| Compound | Space group | Method | Interband ε2 (0.5 eV) | Interband ε2 (0.75 eV) | Interband ε2 (1 eV) | Interband ε2 (1.25 eV) | Interband ε2 (1.5 eV) | Interband ε2 (2 eV) |
|---|---|---|---|---|---|---|---|---|
| Cu4Y2P5 | I4/mmm | DFT (r2SCAN) | 76 | 33 | 18 | 14 | 12 | 11 |